DFT results

compound	symmetry	case	theory	result
Hf₃Ti₂W	Cmmm	-	LDA	atomic volume 18.1 Å³ per atom
Pd₅Au₂Cu	I4/mmm	neutral Pd_Au center, 32-atom cell, from the pure elements	r2SCAN	E_form 0.31 eV
Ti4VCrN6	C2/m	neutral Cr-on-Ti antisite (site 2 of 2), 24-atom cell, from the pure elements	SevenNet-0 (machine-learned potential)	E_form 2.17 eV
W2Ru2Cu3Ni	Fmmm	-	AM05	near-Fermi-level density of states (DOS, window half-width ≈ 0.4 eV) 0.748 states/eV per atom